- bare Ta(110), surface Ta atom (bonded to H and 10 Ta; level with the adsorbate-free surface's top heavy atom; one of 2 alike) beside the adsorbed product of the step OMe* → H2C=O* + H* (earlier: OMe is adsorbed alone), coverage 0.81 per nm²: r²SCAN ΔSCF on r²SCAN+rVV10 geometries (remark: the product may have lower forms) binding energy of the Ta 4f7/2 photoemission line (zero at the Fermi level, calibrated using one measured line) 22.01 eV, Ta 4f7/2 binding energy shift relative to the substrate peak 0.45 eV, Ta 4f7/2 CLS in the initial-state approximation, relative to the substrate peak 0.55 eV, Ta 4f7/2 final-state shift vs. the substrate line -0.10 eV
- distorted cubic TaN(100) without adsorbates, surface Ta atom (bonded to 4 N, and to O and C of the adsorbate; 0.5 Å below the adsorbate-free surface's top heavy atom; one of 2 alike) beside intact adsorbed CO2, surface coverage 0.65 nm⁻²: RPBE ΔSCF on r²SCAN+rVV10 geometries (remark: its lab check passed, but had no case like this; the thin slab distorts; the surface is metastable, as it has a lower form; the slab is probably too thin, so it may be 0.4 eV off; its calibration, in a metal, may not carry over; a bond of the surface opens) binding energy of the Ta 4f7/2 photoemission line (zero at the Fermi level, calibrated using one measured line) 23.69 eV